Calculated properties

compound; space group; theory; calculated band gap [eV]
tetragonal H2PRb5; P4/mmm; HSE06@PBE; 1.00
trigonal F5Li2NbO; P31; HSE06@PBE; 6.36